Computed values

amorphous InGaZnO4 of low density (4.75 g/cm³), O atom (bonded to 2 In and 1 Ga at 1.85 to 2.14 Å), defect-free, quenched sample 1 | r2SCAN with semicore states (remark: such values missed their lab check; a learned potential made the glass) | ¹⁷O quadrupole coupling C_Q (eQV_zz/h): -4.57 MHz